Simulation summary

- monoclinic MnInI3 (C2/m): DFT-PBEsol largest single-site spin moment (m_max) 4.181 Bohr magnetons
- orthorhombic TiMoZrHfO8 (P222): mTASK largest single-site spin moment (m_max) 1.773 Bohr magnetons
- MnHgBr2 (C2/m), on the lattice of MnHgCl2: hybrid DFT (HSE06) largest single-site spin moment (m_max) 4.503 Bohr magnetons
- tetragonal CrSrF4 (I4/mcm), spins ferromagnetic: DFT-PBEsol largest single-site spin moment (m_max) 2.959 Bohr magnetons
- trigonal ZnMnPbF6 (P312): DFT-PBEsol largest single-site spin moment (m_max) 4.435 Bohr magnetons
- PuF3 (P63/mmc), +0.8% uniaxial strain along [11-20]: DFT (r2SCAN) largest single-site spin moment (m_max) 4.992 Bohr magnetons
- monoclinic RuScCa2O6 (C2/m): MGGAC largest single-site spin moment (m_max) 2.195 Bohr magnetons
- rhombohedral NbFeBiSrO6 (R3), -2.25% biaxial strain in the (0001) plane, other dimensions held: hybrid DFT (HSE06) largest single-site spin moment (m_max) 3.561 Bohr magnetons, energy relative to the unstrained structure 13.30 meV atom⁻¹, average in-plane stress (σxx + σyy)/2 (tensile > 0) -7.509 GPa
- CrAlF6 (R-3): RS-DDH largest single-site spin moment (m_max) 2.857 Bohr magnetons
- Ag2Ni3TaO8 (R-3m): DFT (r2SCAN) largest single-site spin moment (m_max) 1.320 Bohr magnetons
- trigonal Gd2CN2O2 (P-3m1), +1.6% biaxial strain in the (0001) plane: DFT-PBEsol largest single-site spin moment (m_max) 6.781 Bohr magnetons, energy relative to the unstrained structure 4.194 meV atom⁻¹, average in-plane stress (σxx + σyy)/2 (tensile > 0) 3.068 GPa
- rhombohedral CuLi3F6 (R3), on the lattice of Li3AgF6: hybrid DFT (HSE06) largest single-site spin moment (m_max) 1.209 Bohr magnetons